With transition-state theory on RPBE//r2SCAN+rVV10, we obtain for the reaction H* + H* → H2(g) (recombinative desorption) at the two atoms of one dimer (Si-H and Si-H) on H-covered Si(001)-2×1, calculated in a cell of four dimers (slab model with a 1.18 nm² lateral cell) (remark: r2SCAN+rVV10 missed its lab check on barriers) a log10 of the rate constant in s⁻¹ at 400 °C of -5.1, a log10 of the rate constant in s⁻¹ at 600 °C of -0.8, a log10 of the rate constant in s⁻¹ at 800 °C of 1.9 and a log10 of the rate constant in s⁻¹ at 1000 °C of 3.7.